When InAl₃As₂P₂ (P3m1) (uniaxial strain ∥ [11-20]: -1.5%, transverse dimensions constant) is calculated with mBJ, the harmonic average of the effective mass of holes over crystal directions is 0.409 m_e.